Simulation summary

According to r2SCAN+rVV10, CF2 adsorbed on amorphous HfO2 with 6.7 OH per nm² (coverage 0.84 per nm², intact) (remark: partly dissociated, with a bond stretched by over 18%; one small patch, and a learned potential made the glass; at best metastable, as a reacted form is lower in r2SCAN+rVV10; a bond of the surface opens) has a shortest bond from adsorbate C to surface Hf of 2.34 Å, a shortest bond from adsorbate F to surface Hf of 2.29 Å, a shortest bond from adsorbate C to surface O of 1.35 Å and a largest C-F bond length change upon adsorption of 0.237 Å.
According to DFT-r2SCAN, an In atom (with a share of the trapped electrons; neighbours O at 2.12, 2.18, 2.25 and 2.41 Å; nearest metal In at 2.84 Å; 1.97 Å from the defect) at an O vacancy holding one H (charge -1; as H on metal; the missing O was bonded to 4 In; nearest metals In at 1.9 Å, In at 2.0 Å, In at 2.5 Å, In at 2.7 Å and Ga at 3.6 Å) in amorphous InGaZnO4 of low density (5.53 g/cm³) (remark: not checked against measurements; a learned potential made the glass; metals trap two of the electrons, and in HSE06 such forms are almost never as stable as charge +1; includes a lasting rearrangement of the glass; without the cell's charged background, about 0.2 eV higher per unit of positive charge; with the core hole its sign may differ) has an initial-state In 1s core-level shift (CLS) from the mean In binding energy in the defect-free film of 0.18 eV and an initial-state In 1s core-level shift (CLS) from the same atom's binding energy in the pristine structure of -0.04 eV.
At the r2SCAN on r2SCAN+rVV10 geometries level, the reaction Si-O + HF → Si-F + H-O of one molecule with one Si-O bond in amorphous SiO2 (at one 1.65 Å bond picked for a low product, with the attacked Si bonded to 4 O, and the leaving O to 2 Si at an angle of 157° to the bond) (remark: not checked against measurements; a learned potential made the glass) shows a relative energy ΔE of the reactant complex (free gas + empty glass = 0) of -0.12 eV.
According to r2SCAN+rVV10//rev-vdW-DF2, the reaction Ru(dmbd)* → Ru(CH3C(CH)C(CH2)CH3)* + H* on Ru(0001) (dmbd: 2,3-dimethylbutadiene) (remark: this method puts whole depositions too far uphill) has a reaction energy for separately adsorbed reactants and products of -0.32 eV.
At the HSE06 ΔSCF on r2SCAN geometries level, C on N's site next to a vacancy of N in β-Si3N4 (space group P63/m) (charge +2, on the N site with 3 Si at 1.73 Å and the N site with 3 Si at 1.73 to 1.74 Å, atom: C with 3 Si at 1.68 to 1.78 Å, part of the defect) (remark: such values missed their lab check) shows a C 1s core-level binding energy shift relative to substitutional C on the Si site in charge state 0 of -6.70 eV.
According to transition-state theory on r2SCAN+rVV10, the reaction C4H10O3P* + H2 → BuPO3H2 + H* at a full inhibitor layer of butylphosphonic acid (bound by BuPO3H2 → PC4H10O3* + ½ H2; 5.4 per nm²) on bare (111) face of copper (in-plane cell area 1.48 nm², pressure of the gas 10 Pa) (remark: this method missed its lab check on layers' densities and losses; includes a rearrangement of the surface; other bonds change too; the saddle may be that of another motion; the top comes before the co-reactant splits) has a log10 of the site-normalised net rate (s⁻¹) at 150 °C, parallel reactions not considered of -9.5, a log10 of the site-normalised net rate (s⁻¹) at 250 °C, parallel reactions not considered of -6.8, a log10 of the site-normalised net rate (s⁻¹) at 350 °C, parallel reactions not considered of -5.2 and a log10 of the site-normalised net rate (s⁻¹) at 450 °C, parallel reactions not considered of -4.0.
According to DFT-HSE06, Re on Zr's site in monoclinic ZrO2 (space group P21/c) (net spin 1 μB at charge -4 and 0 μB at charge -5) (remark: one charge is never the lowest (negative U); the host also self-traps holes; such values missed their lab check) has a photoluminescence linewidth at 0 K for recombination of a valence-band hole with the defect in charge state -5 of 0.48 eV.
According to RPBE//rev-vdW-DF2, the reaction Mo(C6H6)2* → Mo(cyclo[CCHCHCHCHCH])(C6H6)* + H* on Mo(110) precovered with 4.6 NH per nm² (supercell area of 1.75 nm²) has a TS energy shift, covered minus clean surface, gas-referenced of 0.89 eV.
At the rev-vdW-DF2 level, the reaction ScCpCl* → ScCl* + (Cp)* on Sc/Si-terminated ScSi(010) (axes c < a < b) (remark: this method puts whole depositions too far uphill; the program warned about an electronic state) shows a reaction energy for separately adsorbed reactants and products of 1.01 eV.
At the DD-PBE0 on HSE06 geometries level, the $\mathrm{Y_{i}}$ defect in diamond cubic silicon (space group Fd-3m) (charge 0, spin 3/2, about Td symmetry, nucleus: Si with 4 Si at 2.30 to 2.35 Å, 4.86 Å from the atom with the most spin, mean of 4 alike) (remark: the ground state is unsure; probably depends on the cell's size; the isotropic part lacks core polarization) shows a ²⁹Si isotropic hf coupling (A$_{xx}$ + A$_{yy}$ + A$_{zz}$)/3 of -6.34 MHz and an anisotropic ²⁹Si hyperfine constant b (A∥ = a + 2b) of 0.10 MHz.
At the DFT-HSE06 level, a nearest-neighbor $\mathrm{Ge_{Si}}$–$\mathrm{V_{C}}$ pair in 4H-silicon carbide (4H polytype, charge +1, spin 1/2, on the hexagonal site of Si and the quasi-cubic site of C, about Cs symmetry, nucleus: Si with 3 C at 1.85 to 1.90 Å, with the most spin, mean of 2 alike) shows a Voronoi spin population of the atom of 0.162 electrons, a PAW-sphere s spin population of the atom of 0.015 electrons, a p-projected spin magnetization within the atom's PAW sphere of 0.051 electrons and a d-orbital spin population in the atom's PAW sphere of 0.006 electrons.
According to B2GP-PLYP-D3(BJ)//ωB97X-D3(BJ), the gas-phase dissociative ionization e⁻ + HCOOMe → CH3OCO⁺ + H + 2 e⁻ (parent molecule: methyl formate) (remark: this method's mean absolute error is over its lab check's limit) has a thermochemical reaction threshold ΔE(0 K) of 11.43 eV.
According to RPBE//rev-vdW-DF2, CH$_2$CCCHCHC on the (211) surface of rhodium (remark: the same calculation in rev-vdW-DF2 missed its lab check) has a formation energy relative to CH$_4$(g) and H$_2$(g) of 7.75 eV.
At the r2SCAN ΔSCF on r2SCAN+rVV10 geometries level, a surface Ir atom (bonded to 9 Ir, and to P of the adsorbate; 1.2 Å below the adsorbate-free surface's top heavy atom) beside reacted PH3 (split into HP (on Ir and O), OH (with O from the slab, with no bond to the surface) and H (on Ir)) on Ir(111)-(2×2) with 0.25 ML of O in fcc sites (coverage = 0.98/nm2) (remark: its lab check passed, but had no case like this; other products may be lower) shows a BE(Ir 4f7/2) relative to the Fermi edge with single-line experimental calibration of 60.54 eV, a binding energy offset of the iridium 4f7/2 photoemission peak from the substrate's own peak of -0.27 eV, an initial-state component of the Ir 4f7/2 binding energy shift with respect to the substrate line of -0.47 eV and a relaxation contribution to the Ir 4f7/2 chemical shift with respect to the substrate peak of 0.20 eV.
According to ωB97M-V/SMD//B3LYP-D4, the third transition state in the aqueous cleavage of the Al-O bond of Al(OH)2(H2O)-OSi(OH)3 (a cluster model of a silicate of Al) by H2PO4⁻ (3 further explicit waters, etchant at 1 mol/L, a path on which the metal first binds the new group; at this point: Al-O breaks) has a Wiberg bond order between the central Al and the leaving O of 0.14, an IAO atomic charge at the Al centre of 1.51 e and an IAO charge q(O) of the leaving atom of -0.89 e.
According to LAK on r2SCAN geometries, a Ga atom (bonded to 4 O at 1.76 to 1.96 Å) in amorphous In-Ga-Zn-O (In:Ga:Zn = 1:3:6) (pristine, quenched model 1) (remark: such values missed their lab check; a learned potential made the glass) has a ⁷¹Ga quadrupolar coupling constant C_Q of -33.2 MHz.
At the scalar-relativistic PBE0 level, an isolated neutral V–Y atom pair (zero of energy at infinitely separated atoms, lowest electronic state obtained) (remark: not checked against measurements) shows an interatomic potential energy U(r) at r = 1.2 Å of 45.15 eV, an interatomic potential energy U(r) at r = 1.3 Å of 27.76 eV, an interatomic potential energy U(r) at r = 1.4 Å of 16.64 eV, an interatomic potential energy U(r) at r = 1.5 Å of 9.593 eV, an interatomic potential energy U(r) at r = 1.6 Å of 5.265 eV and an interatomic potential energy U(r) at r = 1.8 Å of 1.117 eV.